Relaxed structures from a DFT study of HCO adsorbed on Rh(211) precovered with 1.7 (MeCp) per nm²

They can include metastable forms and reference structures, such as a clean host or a free molecule. Learned potentials proposed many of the starting structures, and made any amorphous part.

A slab (C19H22ORh120), relaxed in rev-vdW-DF2 with the first 60 atoms held:
162
Lattice="13.4753 0 0 -2.6951 13.2031 0 0 0 25" pbc="T T F"
Rh 6.738 0 6
Rh -0.27 1.32 6
Rh 6.199 2.641 6
Rh -0.808 3.961 6
Rh 5.66 5.281 6
Rh -1.347 6.601 6
Rh 5.121 7.922 6
Rh -1.887 9.242 6
Rh 4.582 10.562 6
Rh -2.426 11.883 6
Rh 2.156 0.44 6.778
Rh 8.624 1.76 6.778
Rh 1.617 3.081 6.778
Rh 8.085 4.401 6.778
Rh 1.078 5.721 6.778
Rh 7.546 7.042 6.778
Rh 0.539 8.362 6.778
Rh 7.007 9.682 6.778
Rh 0 11.002 6.778
Rh 6.468 12.323 6.778
Rh 11.05 0.88 7.556
Rh 4.043 2.2 7.556
Rh 10.511 3.521 7.556
Rh 3.504 4.841 7.556
Rh 9.972 6.161 7.556
Rh 2.965 7.482 7.556
Rh 9.433 8.802 7.556
Rh 2.426 10.122 7.556
Rh 8.894 11.443 7.556
Rh 1.887 12.763 7.556
Rh 0 0 8.334
Rh 6.468 1.32 8.334
Rh -0.539 2.641 8.334
Rh 5.929 3.961 8.334
Rh -1.078 5.281 8.334
Rh 5.39 6.601 8.334
Rh -1.617 7.922 8.334
Rh 4.851 9.242 8.334
Rh -2.156 10.562 8.334
Rh 4.312 11.883 8.334
Rh 8.894 0.44 9.112
Rh 1.887 1.76 9.112
Rh 8.355 3.081 9.112
Rh 1.347 4.401 9.112
Rh 7.816 5.721 9.112
Rh 0.808 7.042 9.112
Rh 7.277 8.362 9.112
Rh 0.27 9.682 9.112
Rh 6.738 11.002 9.112
Rh -0.269 12.323 9.112
Rh 4.312 0.88 9.89
Rh 10.78 2.2 9.89
Rh 3.773 3.521 9.89
Rh 10.241 4.841 9.89
Rh 3.234 6.161 9.89
Rh 9.702 7.482 9.89
Rh 2.695 8.802 9.89
Rh 9.163 10.122 9.89
Rh 2.156 11.443 9.89
Rh 8.624 12.763 9.89
Rh 13.186 1.315 10.662
Rh 6.178 2.648 10.682
Rh 12.649 3.957 10.656
Rh 5.637 5.284 10.651
Rh 12.106 6.603 10.663
Rh 5.101 7.926 10.661
Rh 11.574 9.243 10.657
Rh 4.57 10.558 10.659
Rh 11.041 11.878 10.659
Rh 4.029 13.197 10.666
Rh 2.131 0.428 11.403
Rh 8.6 1.752 11.421
Rh 1.599 3.079 11.384
Rh 8.064 4.383 11.412
Rh 1.056 5.728 11.396
Rh 7.498 7.034 11.412
Rh 0.512 8.368 11.419
Rh 6.989 9.699 11.422
Rh -0.015 10.984 11.417
Rh 6.455 12.307 11.424
Rh 11.048 0.883 12.209
Rh 4.038 2.179 12.179
Rh 10.516 3.51 12.182
Rh 3.495 4.847 12.166
Rh 9.98 6.15 12.187
Rh 2.96 7.503 12.204
Rh 9.432 8.815 12.189
Rh 2.424 10.119 12.188
Rh 8.893 11.443 12.183
Rh 1.894 12.736 12.197
Rh 6.466 1.306 13.034
Rh -0.538 2.637 13.031
Rh -1.077 5.271 13.022
Rh 11.839 7.939 13.028
Rh 4.854 9.235 13.018
Rh -2.155 10.576 13.036
Rh 4.311 11.862 13.028
Rh 10.765 13.197 13.021
Rh 5.955 3.95 13.059
Rh 5.396 6.584 13.168
Rh 8.871 0.421 13.668
Rh 1.878 1.784 13.694
Rh 1.301 4.385 13.695
Rh 7.845 5.747 13.676
Rh 0.748 7.021 13.675
Rh 7.276 8.345 13.679
Rh -0.304 12.352 13.68
Rh 8.329 3.072 13.809
Rh 0.209 9.666 13.84
Rh 6.687 10.977 13.906
Rh 4.245 0.876 14.409
Rh 3.67 3.484 14.44
Rh 3.167 6.117 14.419
Rh 9.675 7.474 14.4
Rh 8.623 12.741 14.437
Rh 10.721 2.183 14.471
Rh 10.203 4.839 14.458
Rh 2.616 8.774 14.481
Rh 9.133 10.08 14.479
Rh 2.086 11.448 14.466
C 5.08 5.801 15.048
O 5.387 4.501 15.185
H 5.427 6.413 15.907
C 8.414 3.177 15.967
C 0.383 9.709 16.001
C 6.674 10.208 15.989
C 6.628 11.638 16.037
H 5.806 9.556 16.101
C 9.454 2.167 16.25
H 7.365 2.999 16.227
H 5.714 12.213 16.195
C 9.05 4.482 16.259
H 0.355 6.858 16.268
C 1.453 8.722 16.314
H -0.651 9.491 16.296
C 8.051 9.788 16.319
C 0.97 11.041 16.273
C 7.982 12.143 16.351
H 9.2 1.149 16.537
C 8.847 10.967 16.54
C 10.686 2.833 16.56
C 10.439 4.281 16.581
H 8.475 5.362 16.553
C 2.667 9.45 16.573
C 2.368 10.882 16.564
H 0.365 11.902 16.56
H 8.276 8.81 16.751
H 2.003 6.716 16.938
C 1.119 7.372 16.88
H 10.803 11.8 16.911
H 12.385 5.097 16.988
H 3.003 11.629 17.041
H 8.126 13.027 16.984
H 11.55 2.384 17.056
H 11.062 6.283 17.1
H 3.541 9.029 17.073
H 10.668 10.057 17.249
C 11.34 5.238 17.302
C 10.137 11.018 17.305
H 0.706 7.486 17.901
H 11.29 5.066 18.393
H 9.942 11.241 18.37

A slab (C19H22ORh120), relaxed in rev-vdW-DF2 with the first 60 atoms held:
162
Lattice="13.4753 0 0 -2.6951 13.2031 0 0 0 25" pbc="T T F"
Rh 6.738 0 6
Rh -0.27 1.32 6
Rh 6.199 2.641 6
Rh -0.808 3.961 6
Rh 5.66 5.281 6
Rh -1.347 6.601 6
Rh 5.121 7.922 6
Rh -1.887 9.242 6
Rh 4.582 10.562 6
Rh -2.426 11.883 6
Rh 2.156 0.44 6.778
Rh 8.624 1.76 6.778
Rh 1.617 3.081 6.778
Rh 8.085 4.401 6.778
Rh 1.078 5.721 6.778
Rh 7.546 7.042 6.778
Rh 0.539 8.362 6.778
Rh 7.007 9.682 6.778
Rh 0 11.002 6.778
Rh 6.468 12.323 6.778
Rh 11.05 0.88 7.556
Rh 4.043 2.2 7.556
Rh 10.511 3.521 7.556
Rh 3.504 4.841 7.556
Rh 9.972 6.161 7.556
Rh 2.965 7.482 7.556
Rh 9.433 8.802 7.556
Rh 2.426 10.122 7.556
Rh 8.894 11.443 7.556
Rh 1.887 12.763 7.556
Rh 0 0 8.334
Rh 6.468 1.32 8.334
Rh -0.539 2.641 8.334
Rh 5.929 3.961 8.334
Rh -1.078 5.281 8.334
Rh 5.39 6.601 8.334
Rh -1.617 7.922 8.334
Rh 4.851 9.242 8.334
Rh -2.156 10.562 8.334
Rh 4.312 11.883 8.334
Rh 8.894 0.44 9.112
Rh 1.887 1.76 9.112
Rh 8.355 3.081 9.112
Rh 1.347 4.401 9.112
Rh 7.816 5.721 9.112
Rh 0.808 7.042 9.112
Rh 7.277 8.362 9.112
Rh 0.27 9.682 9.112
Rh 6.738 11.002 9.112
Rh -0.269 12.323 9.112
Rh 4.312 0.88 9.89
Rh 10.78 2.2 9.89
Rh 3.773 3.521 9.89
Rh 10.241 4.841 9.89
Rh 3.234 6.161 9.89
Rh 9.702 7.482 9.89
Rh 2.695 8.802 9.89
Rh 9.163 10.122 9.89
Rh 2.156 11.443 9.89
Rh 8.624 12.763 9.89
Rh 13.187 1.32 10.66
Rh 6.178 2.639 10.657
Rh 12.652 3.961 10.659
Rh 5.646 5.28 10.657
Rh 12.115 6.599 10.664
Rh 5.102 7.923 10.668
Rh 11.572 9.24 10.659
Rh 4.571 10.558 10.665
Rh 11.034 11.877 10.661
Rh 4.027 13.195 10.662
Rh 2.136 0.436 11.392
Rh 8.595 1.748 11.401
Rh 1.585 3.099 11.429
Rh 8.067 4.397 11.396
Rh 1.058 5.711 11.434
Rh 7.522 7.045 11.404
Rh 0.519 8.359 11.425
Rh 6.995 9.687 11.416
Rh -0.009 10.985 11.406
Rh 6.457 12.309 11.415
Rh 11.051 0.871 12.198
Rh 4.035 2.217 12.189
Rh 10.508 3.517 12.174
Rh 3.499 4.845 12.182
Rh 9.971 6.167 12.18
Rh 2.965 7.492 12.217
Rh 9.438 8.795 12.235
Rh 2.432 10.119 12.191
Rh 8.895 11.436 12.19
Rh 1.898 12.759 12.195
Rh 6.454 1.325 13.033
Rh 12.916 2.637 13.027
Rh 5.928 3.972 13.038
Rh 12.376 5.271 13.028
Rh 5.386 6.601 13.03
Rh 11.855 7.929 13.021
Rh 4.857 9.248 13.043
Rh -2.153 10.569 13.027
Rh 4.318 11.881 13.032
Rh 10.768 13.196 13.021
Rh 8.861 0.472 13.683
Rh 1.855 1.725 13.667
Rh 8.322 3.082 13.698
Rh 7.789 5.709 13.697
Rh 0.786 7.035 13.672
Rh 7.26 8.335 13.685
Rh -0.307 12.342 13.67
Rh 0.206 9.683 13.822
Rh 6.681 10.995 13.841
Rh 1.288 4.377 13.903
Rh 4.252 0.868 14.396
Rh 10.712 2.223 14.413
Rh 3.233 6.143 14.437
Rh 3.725 3.472 14.469
Rh 10.183 4.844 14.515
Rh 9.673 7.468 14.456
Rh 2.624 8.803 14.48
Rh 9.113 10.11 14.458
Rh 2.073 11.456 14.463
Rh 8.547 12.772 14.465
C 1.276 3.622 15.991
C 1.243 5.053 16.041
C 0.312 9.769 15.976
C 6.873 11.011 16.003
H 0.404 2.977 16.108
H 0.333 5.636 16.197
C 2.652 3.193 16.315
C 10.216 5.622 16.257
C 1.393 8.8 16.265
H -0.723 9.545 16.257
C 7.958 10.04 16.277
H 5.844 10.779 16.296
C 0.899 11.098 16.254
C 7.461 12.343 16.285
C 2.6 5.547 16.353
C 3.458 4.365 16.535
O 9.985 6.843 16.47
H 0.29 11.962 16.528
H 1.174 7.783 16.583
H 7.768 9.007 16.574
C 2.598 9.52 16.568
C 9.166 10.761 16.553
C 2.293 10.959 16.585
C 8.864 12.199 16.575
H 6.856 13.199 16.591
H 2.87 2.212 16.743
H 5.398 5.224 16.928
H 10.766 13.168 16.868
H 2.755 6.43 16.983
H 10.056 10.34 17.026
H 4.162 11.979 16.965
H 10.462 4.994 17.146
H 3.475 9.104 17.068
H 12.053 1.016 17.152
H 5.315 3.466 17.172
H 2.717 12.983 17.19
C 4.756 4.406 17.286
C 3.122 11.969 17.323
C 9.742 13.196 17.273
H 4.567 4.567 18.363
H 3.139 11.739 18.404
H 9.798 12.971 18.353

A slab (C19H22ORh120), relaxed in rev-vdW-DF2 with the first 60 atoms held:
162
Lattice="13.4753 0 0 -2.6951 13.2031 0 0 0 25" pbc="T T F"
Rh 6.738 0 6
Rh -0.27 1.32 6
Rh 6.199 2.641 6
Rh -0.808 3.961 6
Rh 5.66 5.281 6
Rh -1.347 6.601 6
Rh 5.121 7.922 6
Rh -1.887 9.242 6
Rh 4.582 10.562 6
Rh -2.426 11.883 6
Rh 2.156 0.44 6.778
Rh 8.624 1.76 6.778
Rh 1.617 3.081 6.778
Rh 8.085 4.401 6.778
Rh 1.078 5.721 6.778
Rh 7.546 7.042 6.778
Rh 0.539 8.362 6.778
Rh 7.007 9.682 6.778
Rh 0 11.002 6.778
Rh 6.468 12.323 6.778
Rh 11.05 0.88 7.556
Rh 4.043 2.2 7.556
Rh 10.511 3.521 7.556
Rh 3.504 4.841 7.556
Rh 9.972 6.161 7.556
Rh 2.965 7.482 7.556
Rh 9.433 8.802 7.556
Rh 2.426 10.122 7.556
Rh 8.894 11.443 7.556
Rh 1.887 12.763 7.556
Rh 0 0 8.334
Rh 6.468 1.32 8.334
Rh -0.539 2.641 8.334
Rh 5.929 3.961 8.334
Rh -1.078 5.281 8.334
Rh 5.39 6.601 8.334
Rh -1.617 7.922 8.334
Rh 4.851 9.242 8.334
Rh -2.156 10.562 8.334
Rh 4.312 11.883 8.334
Rh 8.894 0.44 9.112
Rh 1.887 1.76 9.112
Rh 8.355 3.081 9.112
Rh 1.347 4.401 9.112
Rh 7.816 5.721 9.112
Rh 0.808 7.042 9.112
Rh 7.277 8.362 9.112
Rh 0.27 9.682 9.112
Rh 6.738 11.002 9.112
Rh -0.269 12.323 9.112
Rh 4.312 0.88 9.89
Rh 10.78 2.2 9.89
Rh 3.773 3.521 9.89
Rh 10.241 4.841 9.89
Rh 3.234 6.161 9.89
Rh 9.702 7.482 9.89
Rh 2.695 8.802 9.89
Rh 9.163 10.122 9.89
Rh 2.156 11.443 9.89
Rh 8.624 12.763 9.89
Rh 13.193 1.319 10.655
Rh 6.191 2.639 10.657
Rh 12.656 3.958 10.666
Rh 5.645 5.277 10.669
Rh 12.113 6.597 10.664
Rh 5.109 7.913 10.661
Rh 11.575 9.236 10.66
Rh 4.563 10.553 10.658
Rh 11.032 11.882 10.662
Rh 4.022 13.201 10.659
Rh 2.125 0.456 11.431
Rh 8.606 1.759 11.4
Rh 1.601 3.069 11.433
Rh 8.068 4.405 11.408
Rh 1.059 5.719 11.43
Rh 7.538 7.042 11.41
Rh 0.527 8.34 11.411
Rh 6.997 9.663 11.406
Rh -0.021 10.997 11.394
Rh 6.438 12.307 11.394
Rh 11.037 0.879 12.173
Rh 4.041 2.2 12.182
Rh 10.51 3.52 12.189
Rh 3.507 4.842 12.21
Rh 9.978 6.159 12.225
Rh 2.967 7.474 12.188
Rh 9.437 8.795 12.192
Rh 2.43 10.109 12.192
Rh 8.899 11.418 12.195
Rh 1.881 12.776 12.189
Rh 6.463 1.327 13.033
Rh 12.93 2.639 13.021
Rh 5.938 3.951 13.033
Rh 12.387 5.29 13.027
Rh 5.397 6.599 13.03
Rh -1.617 7.925 13.033
Rh 4.855 9.237 13.022
Rh 11.309 10.551 13.026
Rh 4.293 11.88 13.027
Rh 10.76 13.2 13.027
Rh 8.857 0.408 13.677
Rh 1.328 4.394 13.675
Rh 7.798 5.699 13.675
Rh 0.237 9.693 13.675
Rh 6.701 11.017 13.673
Rh -0.298 12.282 13.668
Rh 8.312 3.054 13.816
Rh 7.206 8.364 13.814
Rh 1.831 1.733 13.903
Rh 0.751 7.046 13.855
Rh 3.777 3.496 14.438
Rh 2.099 11.424 14.395
Rh 8.556 12.762 14.406
Rh 4.269 0.827 14.472
Rh 10.718 2.116 14.476
Rh 10.216 4.862 14.456
Rh 3.175 6.152 14.463
Rh 9.624 7.473 14.474
Rh 2.64 8.818 14.459
Rh 9.076 10.124 14.473
C 9.181 2.842 15.668
C 1.821 0.969 15.99
C 1.784 2.399 16.041
C 0.909 7.134 16.033
C 7.29 8.413 15.964
H 0.951 0.322 16.107
H 0.873 2.978 16.202
O 9.67 3.92 16.215
C 8.327 7.397 16.244
H 6.244 8.228 16.233
C 3.198 0.543 16.315
H -0.888 5.934 16.296
C 1.977 6.129 16.262
H -1.156 7.687 16.28
C 1.573 8.444 16.279
C 7.926 9.718 16.267
H 8.67 2.137 16.357
C 3.14 2.897 16.352
C 4.001 1.718 16.536
H 8.095 6.363 16.503
H 1.72 5.118 16.577
C 3.218 6.792 16.551
C -0.465 6.901 16.612
C 9.55 8.062 16.579
C 2.966 8.233 16.553
H 1.001 9.317 16.6
C 9.311 9.512 16.597
H 7.349 10.596 16.564
H 0.723 12.765 16.744
H 5.929 2.594 16.936
H 11.243 10.407 16.939
H 3.292 3.778 16.985
H 4.09 6.337 17.025
H 3.638 8.959 17.013
H 10.381 7.598 17.11
H 5.864 0.831 17.171
H 9.868 11.507 17.205
C 5.297 1.765 17.289
C 10.211 10.469 17.322
H -0.415 6.915 17.72
H 5.105 1.918 18.367
H 10.238 10.231 18.401

A slab (C19H22ORh120), relaxed in rev-vdW-DF2 with the first 60 atoms held:
162
Lattice="13.4753 0 0 -2.6951 13.2031 0 0 0 25" pbc="T T F"
Rh 6.738 0 6
Rh -0.27 1.32 6
Rh 6.199 2.641 6
Rh -0.808 3.961 6
Rh 5.66 5.281 6
Rh -1.347 6.601 6
Rh 5.121 7.922 6
Rh -1.887 9.242 6
Rh 4.582 10.562 6
Rh -2.426 11.883 6
Rh 2.156 0.44 6.778
Rh 8.624 1.76 6.778
Rh 1.617 3.081 6.778
Rh 8.085 4.401 6.778
Rh 1.078 5.721 6.778
Rh 7.546 7.042 6.778
Rh 0.539 8.362 6.778
Rh 7.007 9.682 6.778
Rh 0 11.002 6.778
Rh 6.468 12.323 6.778
Rh 11.05 0.88 7.556
Rh 4.043 2.2 7.556
Rh 10.511 3.521 7.556
Rh 3.504 4.841 7.556
Rh 9.972 6.161 7.556
Rh 2.965 7.482 7.556
Rh 9.433 8.802 7.556
Rh 2.426 10.122 7.556
Rh 8.894 11.443 7.556
Rh 1.887 12.763 7.556
Rh 0 0 8.334
Rh 6.468 1.32 8.334
Rh -0.539 2.641 8.334
Rh 5.929 3.961 8.334
Rh -1.078 5.281 8.334
Rh 5.39 6.601 8.334
Rh -1.617 7.922 8.334
Rh 4.851 9.242 8.334
Rh -2.156 10.562 8.334
Rh 4.312 11.883 8.334
Rh 8.894 0.44 9.112
Rh 1.887 1.76 9.112
Rh 8.355 3.081 9.112
Rh 1.347 4.401 9.112
Rh 7.816 5.721 9.112
Rh 0.808 7.042 9.112
Rh 7.277 8.362 9.112
Rh 0.27 9.682 9.112
Rh 6.738 11.002 9.112
Rh -0.269 12.323 9.112
Rh 4.312 0.88 9.89
Rh 10.78 2.2 9.89
Rh 3.773 3.521 9.89
Rh 10.241 4.841 9.89
Rh 3.234 6.161 9.89
Rh 9.702 7.482 9.89
Rh 2.695 8.802 9.89
Rh 9.163 10.122 9.89
Rh 2.156 11.443 9.89
Rh 8.624 12.763 9.89
Rh 13.192 1.315 10.666
Rh 6.18 2.637 10.66
Rh 12.654 3.957 10.658
Rh 5.642 5.278 10.659
Rh 12.113 6.596 10.654
Rh 5.102 7.924 10.662
Rh 11.566 9.247 10.663
Rh 4.568 10.561 10.662
Rh 11.036 11.882 10.664
Rh 4.033 13.197 10.659
Rh 2.143 0.43 11.427
Rh 8.601 1.75 11.399
Rh 1.594 3.078 11.428
Rh 8.071 4.398 11.389
Rh 1.06 5.701 11.418
Rh 7.527 7.048 11.395
Rh 0.51 8.357 11.401
Rh 6.985 9.687 11.422
Rh -0.02 11.021 11.424
Rh 6.455 12.31 11.416
Rh 11.057 0.871 12.2
Rh 4.041 2.207 12.208
Rh 10.514 3.514 12.174
Rh 3.501 4.836 12.187
Rh 9.971 6.17 12.175
Rh 2.971 7.472 12.191
Rh 9.433 8.803 12.242
Rh 2.424 10.138 12.191
Rh 8.893 11.434 12.198
Rh 1.889 12.769 12.185
Rh 6.46 1.328 13.026
Rh 12.927 2.645 13.035
Rh 5.935 3.969 13.037
Rh 12.382 5.276 13.029
Rh 5.392 6.598 13.027
Rh 11.848 7.921 13.012
Rh 4.847 9.249 13.043
Rh 11.31 10.565 13.026
Rh 4.307 11.896 13.035
Rh 10.778 13.193 13.024
Rh 8.866 0.477 13.68
Rh 1.861 1.754 13.673
Rh 8.327 3.084 13.696
Rh 7.789 5.714 13.69
Rh 0.778 7.055 13.678
Rh 7.256 8.332 13.68
Rh 0.247 9.646 13.669
Rh 6.672 11.014 13.82
Rh 1.279 4.407 13.856
Rh -0.325 12.299 13.901
Rh 4.309 0.861 14.438
Rh 10.72 2.225 14.412
Rh 2.643 8.788 14.397
Rh 3.704 3.515 14.459
Rh 10.173 4.844 14.498
Rh 3.174 6.177 14.456
Rh 9.688 7.471 14.454
Rh 9.06 10.102 14.504
Rh 2.11 11.394 14.478
Rh 8.563 12.779 14.469
C 1.429 4.497 16.034
C 6.78 11.121 15.975
C -0.354 11.531 15.984
C -0.386 12.962 16.033
H -1.225 10.884 16.094
H 1.4 0.344 16.186
H 6.6 8.265 16.192
H 5.731 10.958 16.249
C 3.666 0.254 16.349
H -0.366 3.299 16.3
C 2.502 3.494 16.258
H -0.637 5.051 16.336
C 10.21 5.59 16.252
C 2.094 5.809 16.276
C 7.784 10.078 16.307
C 1.02 11.101 16.315
C 7.431 12.42 16.265
C 3.742 4.159 16.546
O 10.041 6.818 16.468
C 1.825 12.272 16.54
H 9.562 0.105 16.557
H 2.249 2.482 16.571
C 0.063 4.258 16.633
C 3.487 5.599 16.551
H 1.521 6.682 16.595
C 9.03 10.735 16.599
C 8.812 12.182 16.579
H 1.235 10.119 16.742
C 7.337 8.754 16.857
H 3.787 13.086 16.928
H 3.817 1.134 16.985
H 4.619 3.707 17.013
H 4.163 6.324 17.007
H 8.172 8.064 17.02
H 10.401 4.942 17.14
H 9.866 10.262 17.121
H 9.482 12.894 17.061
H 3.627 11.346 17.277
C 3.107 12.314 17.317
H 0.135 4.247 17.738
H 6.831 8.925 17.827
H 2.902 12.546 18.378

A slab (C18H21Rh120), relaxed in rev-vdW-DF2 with the first 60 atoms held:
159
Lattice="13.4753 0 0 -2.6951 13.2031 0 0 0 25" pbc="T T F"
Rh 6.738 0 6
Rh -0.27 1.32 6
Rh 6.199 2.641 6
Rh -0.808 3.961 6
Rh 5.66 5.281 6
Rh -1.347 6.601 6
Rh 5.121 7.922 6
Rh -1.887 9.242 6
Rh 4.582 10.562 6
Rh -2.426 11.883 6
Rh 2.156 0.44 6.778
Rh 8.624 1.76 6.778
Rh 1.617 3.081 6.778
Rh 8.085 4.401 6.778
Rh 1.078 5.721 6.778
Rh 7.546 7.042 6.778
Rh 0.539 8.362 6.778
Rh 7.007 9.682 6.778
Rh 0 11.002 6.778
Rh 6.468 12.323 6.778
Rh 11.05 0.88 7.556
Rh 4.043 2.2 7.556
Rh 10.511 3.521 7.556
Rh 3.504 4.841 7.556
Rh 9.972 6.161 7.556
Rh 2.965 7.482 7.556
Rh 9.433 8.802 7.556
Rh 2.426 10.122 7.556
Rh 8.894 11.443 7.556
Rh 1.887 12.763 7.556
Rh 0 0 8.334
Rh 6.468 1.32 8.334
Rh -0.539 2.641 8.334
Rh 5.929 3.961 8.334
Rh -1.078 5.281 8.334
Rh 5.39 6.601 8.334
Rh -1.617 7.922 8.334
Rh 4.851 9.242 8.334
Rh -2.156 10.562 8.334
Rh 4.312 11.883 8.334
Rh 8.894 0.44 9.112
Rh 1.887 1.76 9.112
Rh 8.355 3.081 9.112
Rh 1.347 4.401 9.112
Rh 7.816 5.721 9.112
Rh 0.808 7.042 9.112
Rh 7.277 8.362 9.112
Rh 0.27 9.682 9.112
Rh 6.738 11.002 9.112
Rh -0.269 12.323 9.112
Rh 4.312 0.88 9.89
Rh 10.78 2.2 9.89
Rh 3.773 3.521 9.89
Rh 10.241 4.841 9.89
Rh 3.234 6.161 9.89
Rh 9.702 7.482 9.89
Rh 2.695 8.802 9.89
Rh 9.163 10.122 9.89
Rh 2.156 11.443 9.89
Rh 8.624 12.763 9.89
Rh 13.188 1.321 10.661
Rh 6.178 2.638 10.657
Rh 12.653 3.961 10.654
Rh 5.644 5.279 10.656
Rh 12.114 6.599 10.664
Rh 5.101 7.923 10.67
Rh 11.577 9.238 10.661
Rh 4.569 10.559 10.664
Rh 11.037 11.877 10.66
Rh 4.025 13.195 10.664
Rh 2.137 0.437 11.392
Rh 8.595 1.742 11.397
Rh 1.587 3.098 11.428
Rh 8.061 4.395 11.389
Rh 1.054 5.709 11.434
Rh 7.517 7.047 11.397
Rh 0.518 8.359 11.424
Rh 6.988 9.691 11.415
Rh -0.009 10.985 11.406
Rh 6.454 12.306 11.415
Rh 11.053 0.862 12.196
Rh 4.036 2.216 12.189
Rh 10.507 3.511 12.174
Rh 3.499 4.845 12.182
Rh 9.966 6.169 12.177
Rh 2.961 7.491 12.217
Rh 9.431 8.821 12.197
Rh 2.431 10.118 12.192
Rh 8.894 11.441 12.188
Rh 1.895 12.755 12.195
Rh 6.457 1.33 13.036
Rh 12.92 2.636 13.027
Rh 5.924 3.971 13.036
Rh 12.379 5.272 13.03
Rh 5.387 6.597 13.03
Rh 11.846 7.931 13.04
Rh 4.854 9.248 13.043
Rh -2.157 10.57 13.028
Rh 4.319 11.881 13.035
Rh 10.771 13.197 13.023
Rh 8.863 0.469 13.683
Rh 1.856 1.724 13.667
Rh 8.328 3.089 13.692
Rh 7.797 5.708 13.694
Rh 0.778 7.033 13.67
Rh 7.264 8.327 13.683
Rh -0.306 12.342 13.67
Rh 0.202 9.684 13.818
Rh 6.688 10.99 13.842
Rh 1.29 4.376 13.901
Rh 4.255 0.867 14.396
Rh 10.708 2.224 14.41
Rh 10.178 4.827 14.413
Rh 3.233 6.143 14.435
Rh 9.651 7.433 14.411
Rh 3.726 3.471 14.47
Rh 2.618 8.801 14.479
Rh 9.117 10.085 14.467
Rh 2.073 11.454 14.465
Rh 8.553 12.768 14.463
C 1.279 3.622 15.991
C 1.243 5.052 16.04
C 0.303 9.772 15.971
C 6.87 11.021 16.003
H 0.408 2.976 16.109
H 0.332 5.633 16.196
H -0.736 9.556 16.25
C 2.655 3.194 16.315
C 1.375 8.794 16.259
C 7.95 10.047 16.281
H 5.84 10.793 16.297
C 0.898 11.096 16.255
C 7.462 12.351 16.282
C 2.599 5.549 16.351
C 3.46 4.369 16.535
H 0.295 11.964 16.531
H 9.555 0.008 16.586
H 1.148 7.776 16.57
H 7.747 9.02 16.588
C 2.585 9.504 16.567
C 9.162 10.765 16.554
C 2.29 10.945 16.586
C 8.865 12.204 16.571
H 2.875 2.214 16.745
H 5.397 5.233 16.925
H 10.771 13.168 16.855
H 2.754 6.432 16.981
H 10.05 10.348 17.033
H 4.164 11.961 16.959
H 12.062 1.021 17.143
H 3.457 9.08 17.07
H 5.32 3.476 17.168
H 2.723 12.965 17.201
C 4.758 4.413 17.284
C 3.126 11.949 17.325
C 9.748 13.2 17.264
H 9.807 12.977 18.345
H 4.57 4.572 18.362
H 3.152 11.712 18.405
